Q: What does r2SCAN+rVV10 give for baddeleyite-type (P21/c) Hf0.5Zr0.5O2 with 3.12% of O sites left empty and no charge compensation of the vacancies (film constrained in plane to the (001) net of the polar phase, biaxially strained by -2%, own lowest-energy orientation, alloy modeled by one Hf16Zr16O62 SQS)?
A: The unit-cell volume per cation site is 33.50 Å3 and the mean biaxial stress (tension positive) is -9.4 GPa.

Task: estimate the r2SCAN+rVV10 result for wurtzite BeO alloyed with Zn at 33.3% of the cation sites (stress-free, single Be32Zn16O48 special quasirandom structure, collective polarization reversal through the hexagonal-BN-like intermediate) (remark: this method missed its lab check; real films switch at far lower fields).
Answer: intrinsic coercive field from max. dE/dP along the path, forward switching 36.9 MV/cm and intrinsic switching field from the maximum slope of the energy path, backward 37.0 MV/cm

Task: estimate the HSE06 on r2SCAN geometries result for an O atom (bonded to 1 In, 1 Ga and 2 Zn; 3.72 Å from the defect) at interstitial H (charge -1; as a hydroxyl; nearest metals Zn at 2.3 Å, Zn at 2.5 Å, Ga at 2.6 Å, Ga at 2.6 Å and Zn at 2.7 Å) in amorphous InGaZnO_x (In/Ga/Zn molar ratio 1/3/6) (remark: such values missed their lab check; a learned potential made the glass; it may ionize in a larger cell; metals trap two of the electrons, and in HSE06 such forms are almost never as stable as charge +1).
Answer: oxygen-17 quadrupolar coupling C_Q 2.38 MHz

Task: estimate the r2SCAN result for the (60-61) twin boundary in TaN of WC structure type (remark: not checked against measurements; a lower structure may exist).
Answer: work of separation 3.89 J/m²

Task: estimate the r2SCAN+rVV10 result for a cluster of 3 silver atoms on hydroxylated monoclinic HfO2(-111) with terminal and bridging OH densities of 2.3 and 2.3 per nm² (most favorable stacked or standing-up configuration).
Answer: shortest Ag-Ag distance in the cluster 2.58 Å, shortest distance to a surface O atom 2.27 Å, total Bader charge of the cluster 0.07 e, μ_spin(cluster), Hirshfeld 0.7 μ_B and metal–support adhesion energy of the whole cluster, with the free cluster held in its adsorbed shape (positive if bound) 2.07 eV

Task: estimate the rev-vdW-DF2 result for the reaction SiH4* + Cl* → SiH3* + HCl* on Si-terminated MnP-type RhSi(011) (axes b < a < c) precovered with 8.8 Cl per nm² (1.58 nm² surface supercell) (remark: this method missed its lab check on clean surfaces' barriers; DFT didn't follow the whole path; it binds differently on the clean surface).
Answer: E_TS(covered) − E_TS(clean), both relative to the gas phase 0.51 eV

Task: estimate the rev-vdW-DF2 result for the elementary step CH3CCHC* → CH2CCHC* + H* on the Al/Cu-terminated θ-CuAl2(101) surface (remark: not checked against measurements).
Answer: reaction energy for separately adsorbed reactants and products 0.70 eV

Task: estimate the LAK on r2SCAN geometries result for a Ga atom (bonded to 5 O; 3.98 Å from the defect) at an O vacancy with two H 2.2 and 4.7 Å away (charge +2; as one H on metal and a hydroxyl; the missing O was bonded to 2 In, 1 Ga and 1 Zn; the metals nearest to the vacant site are Zn at 2.0 Å, Ga at 2.1 Å, In at 2.5 Å, In at 2.9 Å and Ga at 3.2 Å) in amorphous InGaZnO_x (In/Ga/Zn molar ratio 1/2/1) (remark: such values missed their lab check; a learned potential made the glass).
Answer: nuclear quadrupole coupling constant C_Q of ⁷¹Ga 14.9 MHz